Computed values

(111)-oriented diamond with surface coverages of ⅓ OH and ⅔ H under an applied strain of −3% | HSE06 | ionisation potential 4.19 eV
(111)-oriented silicon with 66.7% H and 33.3% I surface coverage at +2.5% strain | r2SCAN | ionisation potential 5.08 eV | electron affinity 4.50 eV